Compound & System & Method & Remark & Result \\
\hline
a-Ta$_{2}$O$_{5}$ (4.7 OH/nm²) & MoO2Cl2 adsorbed on a full inhibitor layer of acetylacetone (enol) (bound by Hacac + OH* → C5H7O2* + H2O; 3.1 per nm²), less one molecule per cell,, 1.27 nm² cell & r2SCAN+rVV10 & one patch of a glass that a learned potential made; the slab has a lower form & nearest-neighbor distance from the molecule's O to surface H 1.71 Å; nearest-neighbor distance from the molecule's Mo to surface O 2.36 Å; shortest Mo–O distance between the molecule and an inhibitor (Mo in the molecule, O in the inhibitor) 2.02 Å; vertical distance of the precursor's Mo above the undisturbed layer's highest heavy atom -2.1 Å; adsorbate net charge from Bader analysis -0.23 e \\
a-Si$_{3}$N$_{4}$ slab terminated by NH$_{2}$ (4.3 nm⁻²) and NH (4.3 nm⁻²) & reaction CCTBA → Co2(CO)5(C6H10)* + CO (CCTBA = dicobalt hexacarbonyl tert-butylacetylene), 1.16 nm² cell, gas at 10 Pa & transition-state theory on r2SCAN+rVV10 & not checked against measurements; a lower, reacted state exists; its edge-sharing tetrahedra may be unusually reactive; one patch of a glass that a learned potential made; the reference surface relaxed to a lower form; the slab has a lower form & k$_{B}$ T² d ln k$_{des}$/dT for the gaseous product at 250 °C 0.16 eV; log10 of the product desorption prefactor in s⁻¹ (250 °C) 14.0; log10[k$_{des}$(product) (s⁻¹)] at 250 °C 12.5 \\
NH$_{2}$/H-terminated Si(100)-(2×1) (one of each per dimer, all NH$_{2}$ on the same side of the dimer row) & reaction N-H* + HfCl4 → N-HfCl3* + HCl at a full inhibitor layer of butanethiol (bound by BuSH + NH2* → C4H9S* + NH3; 3.4 per nm²), less one molecule per cell,, 1.18 nm² cell, gas at 10 Pa & transition-state theory on ωB97M-V//r2SCAN+rVV10 & not checked against measurements; with estimated vibrations & k$_{B}$ T² d ln k$_{des}$/dT for the gaseous product at 250 °C 0.24 eV; log10[k$_{des}$(product) (s⁻¹)] at 250 °C 12.2 \\
bare Ru(0001) slab & reaction [C6H17N2Si]* + CoCp2 → C5H5* + [C6H17N2Si]Co(C5H5)* (CoCp2 = bis(cyclopentadienyl)cobalt) at a full inhibitor layer of bis(dimethylamino)dimethylsilane (bound by SiMe2(NMe2)2 → SiC6H17N2* + ½ H2; 1.9 per nm²), 1.57 nm² cell, gas at 10 Pa & transition-state theory on optB88-vdW//r2SCAN+rVV10 & not checked against measurements; from a constrained structure, not a true saddle; with estimated vibrations & log10(k/s⁻¹) from the adsorbed state at 250 °C -13.9 \\
bare TiN(100) slab & reaction NiCp2 → C10H9Ni* + H* (by C-H scission, with the H going to the surface's N; NiCp2 = bis(cyclopentadienyl)nickel), 1.16 nm² cell & r2SCAN+rVV10 & this method missed its lab check on barriers; a higher saddle may lie on the way; a lower path may exist & E$_{TS}$ relative to the separated reactants -0.45 eV \\
amorphous MoO3 with 4.1 OH per nm² (a model of molybdenum's native oxide) & reaction [C5H4N]H* + HfCl4 → [C5H4N]HfCl3* + HCl at a full inhibitor layer of pyridine (bound by pyridine → C5H4N* + H*; 2.0 per nm²), less one molecule per cell,, 1.46 nm² cell & r2SCAN+rVV10 & not checked against measurements; a structure isn't fully relaxed; its electronic state is in doubt; one patch of a glass that a learned potential made & net reaction energy with reactants and products at infinite separation 0.37 eV \\
Si$_{0.5}$Ge$_{0.5}$(100) with Si-OH and Ge-H on every dimer, zigzagging between the two sides of the row & reaction Ge-H* + MoOCl4 → Ge-(MoOCl4·H)*, 1.22 nm² cell & optB88-vdW//r2SCAN+rVV10 & r2SCAN+rVV10 missed its lab check on barriers; an electron probably moves on adsorption; one random arrangement of the alloy & activation barrier from the adsorbed state 1.20 eV \\
bare Mo(110) slab & reaction [C4H9S]* + InCp → C5H5* + [C4H9S]In (InCp = (cyclopentadienyl)indium) at a full inhibitor layer of butanethiol (bound by BuSH → C4H9S* + ½ H2; 5.9 per nm²), less one molecule per cell,, 1.54 nm² cell & rev-vdW-DF2//r2SCAN+rVV10 & not checked against measurements; from a constrained structure, not a true saddle & E$_{TS}$ relative to the separated reactants 0.28 eV; activation barrier from the adsorbed state 0.60 eV \\
clean Cu(111) vs. amorphous SiO$_{2}$ with 4.1 OH/nm² & initial uptake of bis(tert-butylimido)bis(dimethylamido)molybdenum with no inhibitor, precursor at 10 Pa & transition-state theory on rev-vdW-DF2//r2SCAN+rVV10 (no better than guessing on published processes) & this method missed its lab check on sticking probabilities; first steps on ideal surfaces, not a film's selectivity; one patch of a glass that a learned potential made; the limits are for a further step that takes 1 s or no time; the slab has a lower form; this approach missed its lab check on selectivity; uptake on SiO2 may be too high & lower limit of log10 r$_{uptake}$(Cu(111)) − log10 r$_{uptake}$(SiO$_{2}$) at 350 °C -6.6 \\
a-HfO$_{2}$ (6.7 OH/nm²) & reaction O-H* + Hf(NMe2)4 → O-Hf(NMe2)3* + HNMe2 (Hf(NMe2)4 = tetrakis(dimethylamido)hafnium) at a full inhibitor layer of 1-hexyne (bound by BuCCH + OH* → C6H9* + H2O; 5.0 per nm²), 1.19 nm² cell, gas at 10 Pa & transition-state theory on HSE06-D3(BJ)//r2SCAN+rVV10 & not checked against measurements; from a constrained structure, not a true saddle; one patch of a glass that a learned potential made; the final products' energy is unknown; with estimated vibrations & log10 of the net rate per site in s⁻¹ at 150 °C, ignoring competing reactions -65.5; log10 of the net rate per site in s⁻¹ at 250 °C, ignoring competing reactions -54.0; log10 of the net rate per site in s⁻¹ at 350 °C, ignoring competing reactions -46.2 \\
bare W(110) slab & reaction [C6H5O]* + MoCl5 → Cl* + [C6H5O]MoCl4* at a full inhibitor layer of phenol (bound by phenol → C6H5O* + ½ H2; 2.7 per nm²), 1.48 nm² cell & optB88-vdW//r2SCAN+rVV10 & not checked against measurements & E$_{TS}$ relative to the separated reactants -1.97 eV; adsorbed-product state energy with respect to the isolated reactants -3.38 eV \\
bare Cu(111) slab & reaction [C6H6N]* + Ru(EtCp)(dmpd) → dmpd* + [C6H6N]Ru(EtCp) (Ru(EtCp)(dmpd) = (2,4-dimethylpentadienyl)(ethylcyclopentadienyl)ruthenium) at a full inhibitor layer of aniline (bound by aniline → C6H6N* + ½ H2; 5.4 per nm²), 1.48 nm² cell & r2SCAN+rVV10 & not checked against measurements; a surface atom is drawn up, over an unknown barrier; from a constrained structure, not a true saddle & E$_{TS}$ relative to the separated reactants 3.67 eV; activation barrier from the adsorbed state 4.19 eV \\
amorphous SiO$_{2}$ with a surface F density of 4.1 nm⁻² & reaction MoOCl4 → MoOCl3* + Cl* (opening one of the surface's Si-O bonds), 1.45 nm² cell & optB88-vdW//r2SCAN+rVV10 & r2SCAN+rVV10 missed its lab check on barriers; a higher saddle may lie on the way; one patch of a glass that a learned potential made; the slab has a lower form & activation barrier from the adsorbed state 1.34 eV; E$_{TS}$ relative to the separated reactants 0.48 eV \\
clean CoSi$_{2}$(111) terminated by a Si-Co-Si trilayer & reaction Hf(NMe2)4 → Hf(NMe2)3* + NMe2* (Hf(NMe2)4 = tetrakis(dimethylamido)hafnium) at a full inhibitor layer of aniline (bound by aniline → C6H6N* + H*; 3.6 per nm²), 1.10 nm² cell, gas at 10 Pa & transition-state theory on optB88-vdW//r2SCAN+rVV10 & not checked against measurements; a surface atom is drawn up, over an unknown barrier; from a constrained structure, not a true saddle; the final products' energy is unknown; with estimated vibrations & log10 of the net rate per site in s⁻¹ at 150 °C, ignoring competing reactions -41.8; log10 of the net rate per site in s⁻¹ at 250 °C, ignoring competing reactions -35.3; log10 of the net rate per site in s⁻¹ at 350 °C, ignoring competing reactions -30.9 \\
bare Pt(111) slab & tetrakis(dimethylamido)hafnium adsorbed on a full inhibitor layer of pyridine (bound by pyridine → C5H4N* + ½ H2; 4.2 per nm²), 1.67 nm² cell & rev-vdW-DF2//r2SCAN+rVV10 & not checked against measurements & molecular adsorption energy (negative if bound) -0.58 eV \\
distorted bare cubic TaN(100) surface & reaction Ru(EtCp)(dmpd) → C14H19Ru* + H* (by C-H scission, on the surface's metal atoms; Ru(EtCp)(dmpd) = (2,4-dimethylpentadienyl)(ethylcyclopentadienyl)ruthenium), 1.54 nm² cell & r2SCAN+rVV10 & not checked against measurements; its electronic state is in doubt; other bonds change too; the ideal slab's distortion is peculiar to this cell & adsorbed-product state energy with respect to the isolated reactants -2.80 eV \\
hydroxylated monoclinic ZrO2(-111), with 4.5 bridging OH per nm², carrying the product of O-H* + Ru(PhEt)(Et-chd) → O-Ru(PhEt)(Et-chd·H)* & reaction Ru(PhEt)(Et-chd·H)* + H2 → RuH(PhEt)(Et-chd·H)* + H* (with that H on an atom that held the fragment), 1.33 nm² cell & optB88-vdW//r2SCAN+rVV10 & not checked against measurements; the reference surface relaxed to a lower form; the surface rearranged as it relaxed & ΔE$_{r}$ for forming the adsorbed products from the non-interacting reactants, with the surface annealed -0.15 eV \\
a-Al$_{2}$O$_{3}$ (7.2 OH/nm²) & reaction O-H* + MoCl5 → O-MoCl4* + HCl at a full inhibitor layer of trimethoxy(phenyl)silane (bound by SiPh(OMe)3 + H* → SiC8H11O2* + CH4O; 1.8 per nm²), 1.11 nm² cell, gas at 10 Pa & transition-state theory on HSE06-D3(BJ)//r2SCAN+rVV10 & not checked against measurements; one patch of a glass that a learned potential made; the slab has a lower form; with estimated vibrations & log10(k/s⁻¹) from the adsorbed state at 400 °C 4.7 \\
GaN(0001) with a mixed 3:1 OH:H$_{2}$O termination, one group on every top Ga atom & reaction O-H* + Ru(tmm)(CO)3 → O-Ru(CO)3(tmm·H)* (Ru(tmm)(CO)3 = tricarbonyl(trimethylenemethane)ruthenium), 1.05 nm² cell, gas at 10 Pa & transition-state theory on optB88-vdW//r2SCAN+rVV10 & r2SCAN+rVV10 missed its lab check on sticking probabilities; other bonds change too; the polar slab has an unscreened field; the slab has a lower form; with estimated vibrations & Arrhenius activation energy of the reaction from the adsorbed state at 250 °C 1.19 eV; log10(k/s⁻¹) from the adsorbed state at 250 °C 0.5; log10 of the one-way (forward) rate per site in s⁻¹ at 250 °C, with no reverse reaction -7.5 \\
bare TiC(100) & reaction Ru(dmbd)(CO)3 → C9H9O3Ru* + H* (by C-H scission; Ru(dmbd)(CO)3 = tricarbonyl(2,3-dimethylbutadiene)ruthenium), 1.21 nm² cell & r2SCAN+rVV10 & - & net Bader charge of the reacting C atom at the TS -0.23 e; net Bader charge of the reacting H atom at the TS 0.16 e \\